In4PSb3 (I-42m) | PBEsol | C44 29.84 GPa | Poisson's ratio (Voigt–Reuss–Hill average) 0.294 | empirical Vickers hardness estimate 3.435 GPa | vL (polycrystal) 3.752 km s⁻¹ | shear sound speed (polycrystalline) 2.027 km s⁻¹ | elastic-constant Debye temperature TD 212.0 K
ZnTe (P42/mnm) | r²SCAN | absorption edge at α = 10 μm⁻¹ 2.928 eV | reflectance at 589 nm 27.61 % | real refractive index (589 nm) 3.210 | extinction coefficient k at 589 nm 0.108 | real refractive index (193 nm) 1.615 | extinction coefficient k at 193 nm 2.449; vs measured: ZnTe (cubic (-43m), F-43m): refractive index 2.91 (at 700 nm)